Calculated properties

Calculations on Ra3Ir2H12 (space group P-3m1) with DFT-r2SCAN yield a ⟨q_Bader⟩(Ra) of 1.55 e, a ⟨q_Bader⟩(Ir) of 0.04 e and a ⟨q_Bader⟩(H) of -0.39 e.
Calculations on C12H8CoN4 (space group C2/c) with r2SCAN+rVV10 yield a ⟨q_Bader⟩(Co) of 1.27 e, a ⟨q_Bader⟩(C) of 0.13 e, a ⟨q_Bader⟩(N) of -0.85 e and a ⟨q_Bader⟩(H) of 0.08 e.
Calculations on CeCBr (space group C2/m) with r2SCAN+rVV10 yield a ⟨q_Bader⟩(Ce) of 1.78 e, a ⟨q_Bader⟩(C) of -1.09 e and a ⟨q_Bader⟩(Br) of -0.70 e.
With DFT-r2SCAN, we obtain for β-magnesium molybdate (space group C2/m) a ⟨q_Bader⟩(Mg) of 1.78 e, a ⟨q_Bader⟩(Mo) of 2.76 e and a ⟨q_Bader⟩(O) of -1.14 e.